Computed values

- rhombohedral Zr<sub>2</sub>FeNiSb<sub>2</sub> [No. 160]: r2SCAN u<sub>rms</sub>,∥c(Zr, 298 K) 0.063 Å, root-mean-square displacement of zirconium perpendicular to the c axis at 298 K 0.064 Å, u<sub>rms</sub>,∥c(Fe, 298 K) 0.064 Å, root-mean-square displacement of iron perpendicular to the c axis at 298 K 0.060 Å, u<sub>rms</sub>,∥c(Ni, 298 K) 0.067 Å, root-mean-square displacement of nickel perpendicular to the c axis at 298 K 0.071 Å